| Crystal | Case | Method | Remark | Result |
|---|---|---|---|---|
| gaseous Mo(NtBu)H2⁻ | quartet, anion of: (tert-butylimido)dihydridomolybdenum | ωB97X-D3(BJ) | - | Hirshfeld charge on Mo 0.09 e; total Hirshfeld charge of the NC(CH₃)₃ imido fragment -0.56 e; Hirshfeld charge per terminal H on the central Mo atom -0.27 e; integrated spin density on the Mo atom (Hirshfeld partitioning) 2.83; Hirshfeld spin population (Nα − Nβ) of the tBuN moiety 0.08; unpaired spin population on each terminal H of the central Mo from Hirshfeld analysis 0.04 |
| gaseous MoCpCl⁻ | doublet, anion of: chloro(cyclopentadienyl)molybdenum | ωB97X-D3(BJ) | - | Hirshfeld charge on Mo 0.07 e; q_Hirshfeld(Cp) -0.64 e; Hirshfeld charge on Cl -0.42 e; integrated spin density on the Mo atom (Hirshfeld partitioning) 0.86; Hirshfeld spin population of the cyclopentadienyl (Cp) group 0.14; integrated spin density on the Cl atom (Hirshfeld partitioning) 0.00 |
| gaseous MoCl2(CO)3⁻ | doublet, anion of: tricarbonyldichloromolybdenum | ωB97X-D3(BJ) | - | Hirshfeld charge on Mo 0.32 e; minimum Hirshfeld atomic charge q(Cl) -0.40 e; maximum Cl partial atomic charge (Hirshfeld) -0.38 e; min. signed Hirshfeld charge on one CO ligand -0.21 e; max. signed Hirshfeld charge on one CO ligand -0.15 e; integrated spin density on the Mo atom (Hirshfeld partitioning) 0.56 |
| gaseous Mo(C2Me2)(CO)4⁻ | doublet, anion of: (2-butyne)tetracarbonylmolybdenum | ωB97X-D3(BJ) | - | Hirshfeld charge on Mo 0.25 e; Hirshfeld charge on the 2-butyne ligand -0.35 e; min. signed Hirshfeld charge on one CO ligand -0.29 e; max. signed Hirshfeld charge on one CO ligand -0.16 e; integrated spin density on the Mo atom (Hirshfeld partitioning) 0.33; Hirshfeld spin population on the 2-butyne ligand 0.14 |
| gaseous Mo(O)H2⁻ | doublet, anion of: dihydridooxomolybdenum | ωB97X-D3(BJ) | a ground state's spin is unsure | Hirshfeld charge on Mo -0.02 e; Hirshfeld charge on O -0.46 e; Hirshfeld charge per H atom -0.26 e; integrated spin density on the Mo atom (Hirshfeld partitioning) 1.00; integrated spin density on the O atom (Hirshfeld partitioning) -0.03; Hirshfeld spin population per H atom 0.01 |
| gaseous Mo(CO)(PMe3)⁺ | sextet, cation of: carbonyl(trimethylphosphine)molybdenum | ωB97X-D3(BJ) | - | Hirshfeld charge on Mo 0.40 e; sum of Hirshfeld atomic charges over the CO ligand 0.16 e; Hirshfeld charge on the trimethylphosphine ligand 0.45 e; integrated spin density on the Mo atom (Hirshfeld partitioning) 4.62; Hirshfeld Nα − Nβ for the carbonyl ligand 0.24; sum of Hirshfeld atomic spin populations over the PMe3 ligand 0.15 |
| gaseous MoCl2(NCMe) | name: (acetonitrile)dichloromolybdenum | ωB97X-D3(BJ) | - | Hirshfeld charge on Mo 0.60 e; Hirshfeld charge per Cl atom -0.21 e; Hirshfeld charge on the acetonitrile ligand -0.17 e; integrated spin density on the Mo atom (Hirshfeld partitioning) 1.76; Hirshfeld spin population per Cl atom 0.09; Hirshfeld spin population on the acetonitrile ligand 0.06 |
| gaseous Mo(NH2)2⁻ | quartet, anion of: diamidomolybdenum | ωB97X-D3(BJ) | - | Hirshfeld charge on Mo -0.27 e; net charge of each amido ligand from Hirshfeld population analysis -0.37 e; integrated spin density on the Mo atom (Hirshfeld partitioning) 2.92; Hirshfeld spin population on each NH2 ligand 0.04 |
| gaseous Mo(PH3)⁻ | sextet, anion of: (phosphine)molybdenum | ωB97X-D3(BJ) | the ion is at best metastable | Hirshfeld charge on Mo -0.88 e; Hirshfeld charge of the phosphine ligand -0.12 e; integrated spin density on the Mo atom (Hirshfeld partitioning) 4.72; integrated Hirshfeld spin density on the phosphine ligand 0.28 |
| gaseous Mo(CO)(N2)⁺ | sextet, cation of: carbonyl(dinitrogen)molybdenum | ωB97X-D3(BJ) | - | Hirshfeld charge on Mo 0.61 e; sum of Hirshfeld atomic charges over the CO ligand 0.19 e; Hirshfeld charge on the dinitrogen ligand 0.20 e; integrated spin density on the Mo atom (Hirshfeld partitioning) 4.64; Hirshfeld Nα − Nβ for the carbonyl ligand 0.24; Hirshfeld spin population on the dinitrogen ligand 0.12 |
| gaseous MoCp(OH) | name: (cyclopentadienyl)(hydroxo)molybdenum | ωB97X-D3(BJ) | - | Hirshfeld charge on Mo 0.42 e; q_Hirshfeld(Cp) -0.19 e; Hirshfeld (stockholder) charge of coordinated OH -0.23 e; integrated spin density on the Mo atom (Hirshfeld partitioning) 1.77; Hirshfeld spin population of the cyclopentadienyl (Cp) group 0.19; integrated spin density on the OH ligand (Hirshfeld partitioning) 0.04 |
| gaseous MoOCl(OH)⁻ | doublet, anion of: chloro(hydroxo)oxomolybdenum | ωB97X-D3(BJ) | - | Hirshfeld charge on Mo 0.22 e; Hirshfeld charge of the lone O atom attached to the central Mo atom -0.47 e; Hirshfeld charge on Cl -0.41 e; Hirshfeld (stockholder) charge of coordinated OH -0.35 e; integrated spin density on the Mo atom (Hirshfeld partitioning) 0.93; spin population (Hirshfeld) of the terminal oxygen attached to the central molybdenum -0.03 |